Within RPBE, a single Ir adatom at a B-type step on Ir(111) is found to have an energy at the step's foot relative to the terrace of -0.972 eV. Within r²SCAN+rVV10, a single Cu adatom at a close-packed step on Cu(100) with 50% In in the edge row, at every other site (remark: the adatom is metastable, as it's lower once it enters or rearranges the surface; the added element's arrangement is assumed) is found to have an energy at the step's foot relative to the terrace of -0.486 eV. isolated Ru(ads) at step B (triangular microfacet) of Rh(111) was studied in r²SCAN+rVV10 (remark: the adatom is metastable, as it's lower once it enters or rearranges the surface; functionals disagree on its spin; the slab's magnetism may be an artefact), where its energy at the step's foot relative to the terrace equals -0.989 eV.